Simulation summary

At the GGA-PBEsol level, Nb2WAlC2 (P63mc) shows an E_form of -0.45 eV per atom.
At the LDA level, monoclinic ordered Sn0.5Si0.5SSe (C2, No. 5) shows a frequency of the lowest Γ-point optical mode (negative values denote imaginary frequencies) of 49.46 cm^-1.